formula	symmetry	theory	remark	alloy formation enthalpy from the C2/c parent compounds BaS2 and BaSe2 [meV/atom]
triclinic ordered BaSe0.5S1.5	P1, No. 1	MS2	doubtful: it includes the strain energy of another functional's geometry	7.865
triclinic ordered BaSe1.5S0.5	P1, No. 1	HSE06 hybrid DFT	doubtful: it includes the strain energy of another functional's geometry	11.17